Formula; Space group; Case; Method; Remark; Result
amorphous Al2O3 on amorphous SiO2; -; "O atom (bonded to 1 Si at 1.61 Å and 1 Al at 1.74 Å with an angle of 132°; 5.3 Å from the defect's centre; 0.5 Å into the amorphous Al2O3 from the interface) at an O vacancy (charge 0; 0.6 Å into the amorphous Al2O3 from the interface) in a stack"; HSE06 ΔSCF; "atoms' shifts narrowly missed their lab check; one small model of the interface"; O 1s binding energy shift relative to the average inside the defect-free amorphous Al2O3 -0.07 eV
α-quartz SiO2; P3221; boron–hydrogen complex (B_Si–H_i), charge -1, spin 1/2, about C1 symmetry, nucleus: H with 6 O at 2.21 to 2.49 Å and 2 Si at 2.37 to 2.47 Å, part of the defect and with the most spin; DD-PBE0 on HSE06 geometries; this charge is never the stable one; "isotropic component of the ¹H hyperfine tensor 1441 MHz; T(¹H) (A∥ = A_iso + 2T) 3.28 MHz; N↑ − N↓ in the atom's Voronoi cell 0.828 electrons"
gas-phase dissociative ionization e⁻ + Al(vinyl)Cl → Al(vinyl) + Cl⁺ + 2 e⁻; -; -; ωB97M-V//ωB97X-D3(BJ); not checked against measurements; thermodynamic energy threshold E_thr at 0 K 16.44 eV
low-density a-InGaZnO4 model with ρ = 5.53 g·cm⁻³; -; Zn atom (bonded to 4 O at 1.94 to 2.02 Å), sample 4, generated by quenching, no defect introduced; HSE06 on r²SCAN geometries; "such values missed their lab check; a learned potential made the glass"; ⁶⁷Zn quadrupole coupling C_Q (eQV_zz/h) 19.5 MHz
conversion of singlet octahedral [SnCl3(OH)(H2O)2] to singlet trigonal bipyramidal [SnCl3(OH)(H2O)] in aqueous solution; -; water in the balanced reaction taken as liquid; PBE0-D3(BJ)/SMD//B3LYP-D4 with no outer waters; not checked against measurements; standard Gibbs energy change (ΔG°, 25 °C) 14.6 kJ/mol
Si(100)-(2×1) with one Cl on each dimer atom and adsorbed HfBr4; -; molecular adsorbate, areal density 0.85 nm⁻²; r²SCAN+rVV10; at best metastable, as a reacted form is lower in r2SCAN+rVV10; "Bader charge on the adsorbate (net, positive for electron loss) 0.02 e; adsorption-induced change in vacuum level, ΔE_vac 0.08 eV"
gas-phase dissociative electron attachment e⁻ + MoCl4(NEt2) → MoCl3(NEt2)⁻ + Cl; -; -; B2GP-PLYP-D3(BJ)//ωB97X-D3(BJ); not checked against measurements; thermodynamic energy threshold E_thr at 0 K 0.53 eV
amorphous In-Ga oxide (In:Ga = 2:1); -; "In atom (bonded to 6 O; 3.35 Å from the defect) at interstitial H (charge -1; as H on metal; nearest metals Ga at 1.8 Å, In at 1.8 Å, In at 2.9 Å, Ga at 3.0 Å and Ga at 3.3 Å)"; r²SCAN; "not checked against measurements; a learned potential made the glass; usually not the lowest form at this charge; without the cell's charged background, about 0.2 eV higher per unit of positive charge; with the core hole its sign may differ"; "initial-state contribution to the In 1s binding energy shift from the average over In atoms in the defect-free film -0.02 eV; In 1s binding energy shift without final-state effects, relative to the same atom in the absence of the defect -0.15 eV"
adsorbed NbCl5 on amorphous HfO2 at an OH coverage of 6.7 groups per nm²; -; molecular adsorbate, areal density 0.84 nm⁻²; r²SCAN+rVV10; "one small patch, and a learned potential made the glass; a bond of the surface opens"; "E_def,surf 2.29 eV; adsorbate distortion energy 1.57 eV; ΔE_int of the deformed adsorbate and slab -6.24 eV; nonlocal vdW term of the adsorption energy -0.38 eV; zero-point energy change upon adsorption (ΔZPE) 0.02 eV; maximum adsorbate vibrational wavenumber (harmonic approximation) 388 cm-1"
H_i in a-In-Ga-Zn-O (In:Ga:Zn = 4:1:1); -; H sitting 2.20 Å from the In it is bonded to, first O neighbour of H at 2.30 Å, defect in the 0 charge state; r²SCAN; a learned potential made the glass; Bader charge of H -0.10 e
4H-SiC; -; chlorine–hydrogen complex (Cl_C–H_i), 4H polytype, charge -1, spin 1/2, on the hexagonal site of C, about C1 symmetry, nucleus: C with 4 Si at 1.84 to 1.89 Å, 1.84 Å from the atom with the most spin; r²SCAN on HSE06 geometries; -; N↑ − N↓ in the atom's Voronoi cell 0.032 electrons
neutral C atom interacting with a neutral Ba atom in vacuum; -; energies in the center-of-mass system, collision at zero impact parameter, lowest state found; scalar-relativistic r²SCAN; not checked against measurements; "r_min at 1000 eV 0.4398 Å; r_min at 3000 eV 0.2794 Å"
splitting of a free GeH2Cl molecule into neutral GeH2 and Cl fragments; -; -; ωB97M-V//ωB97X-D3(BJ); not checked against measurements; bond dissociation energy (BDE) at 0 K 2.98 eV
B-doped layered hexagonal Al0.67Sc0.33N (16.7% of cation sites, layers held flat); -; pinned to the wurtzite polymorph's (0001) surface mesh, biaxial in-plane strain of +2%, cation disorder from a single Al24Sc16B8N48 SQS; r²SCAN; not checked against measurements; "a 3.285 Å; unit-cell edge c 4.661 Å"
*Ti(NH2)F3 → *Ti(NH)F3 + *H on the N/Ti-terminated TiN(100) facet; -; -; r²SCAN+rVV10//rev-vdW-DF2; the same calculation in rev-vdW-DF2 missed its lab check; transition-state energy relative to the adsorbed reactant 1.41 eV
ZrO2; Pca21; interstitial Ru; r²SCAN; this charge state isn't settled; "ruthenium Bader net charge at a total defect charge of +5 2.00 e; ruthenium Bader net charge at a total defect charge of +4 1.72 e; ruthenium Bader net charge at a total defect charge of +3 1.39 e; ruthenium Bader net charge at a total defect charge of +2 1.06 e; ruthenium Bader net charge at a total defect charge of 0 0.41 e; ruthenium Bader net charge at a total defect charge of -2 -0.20 e"
dissociative electron capture by As(NH2)2 in the gas phase giving As(NH2) + NH2⁻; -; -; B2GP-PLYP-D3(BJ)//ωB97X-D3(BJ); "not checked against measurements; a ground state's spin is unsure"; thermodynamic energy threshold E_thr at 0 K 2.14 eV
cyclo[C(CH2CH3)(SiH2)CHCHCHCH] adsorbed on Si-terminated IrSi(011) (axes b < a < c); -; -; r²SCAN+rVV10//rev-vdW-DF2; the same calculation in rev-vdW-DF2 missed its lab check; energy of formation from CH4(g), SiH4(g) and H2(g) 4.82 eV
amorphous Ga-Zn oxide (Ga:Zn = 1:1); -; "O atom (bonded to 2 Ga and 1 Zn; 3.21 Å from the defect) at interstitial H (charge +1; as a hydroxyl; nearest metals Ga at 2.4 Å, Ga at 2.4 Å, Ga at 2.9 Å, Ga at 3.1 Å and Ga at 3.7 Å)"; r²SCAN; "not checked against measurements; a learned potential made the glass; without the cell's charged background, about 0.2 eV higher per unit of positive charge; with the core hole its sign may differ"; "initial-state contribution to the O 1s binding energy shift from the average over O atoms in the defect-free film 0.59 eV; O 1s binding energy shift without final-state effects, relative to the same atom in the absence of the defect 0.22 eV"
gas-phase ion-pair formation e⁻ + InCl(NEt2) → In(NEt2)⁺ + Cl⁻ + e⁻; -; -; PBE0-D3(BJ)//ωB97X-D3(BJ); not checked against measurements; thermodynamic energy threshold E_thr at 0 K 5.63 eV
MoC; P-6m2; ruthenium on the molybdenum site (RuMo), chemical potentials bounded by the elemental phases or spontaneous vacancy formation, competing compounds not considered; PBEsol on r²SCAN geometries; not checked against measurements; "defect formation energy of dissolved Ru, Mo-rich chemical potentials, bulk Ru reference 0.93 eV; defect formation energy of dissolved Ru, C-rich chemical potentials, bulk Ru reference 0.48 eV"
the aqueous cleavage of the Hf-O bond of Hf(OH)3-OHf(OH)3 (a cluster model of HfO2) by HF2⁻; -; no further explicit waters, etchant at 1 mol/L, a path on which the metal first binds the new group; ωB97M-V/SMD//B3LYP-D4; "this method missed its lab check; includes the metal's uptake of water; the metal may hold too few waters; with so few waters the separated reactants lie too high, so the etchant seems too reactive; forms with a further bridge, which can be much lower, were left out"; "electronic energy change on forming the reactant complex from the isolated reactants -53.7 kJ/mol; electronic energy of the first saddle point (Hf–F bond making with H transfer) relative to the separated-reactant asymptote -46.9 kJ/mol; electronic energy of the first intermediate (bond intact, new non-water ligand on the metal) relative to the separated reactants -121.1 kJ/mol; electronic energy of the second transition state (formation of the Hf–F bond) with respect to the isolated reactants -96.1 kJ/mol; relative electronic energy of intermediate 2 with the bond uncleaved and a new ligand other than water at the metal center (separated reactants = 0) -181.0 kJ/mol; electronic energy of the third transition state (hydrogen transfer) with respect to the separated reactants -94.7 kJ/mol"
gaseous SiHBrI2⁺; -; doublet, rearranged, cation of: bromodiiodosilane; ωB97X-D3(BJ); -; "zero-point energy correction 0.327 eV; harmonic wavenumber of the lowest-frequency vibration 82 cm-1; highest harmonic vibrational frequency 2352 cm-1"
Cr adatom on a free-standing InSe monolayer containing a single top-layer Se vacancy; -; -; HSE06+rVV10 on r²SCAN+rVV10 geometries; not checked against measurements; energy barrier for passing through the monolayer from its lowest-energy site 1.02 eV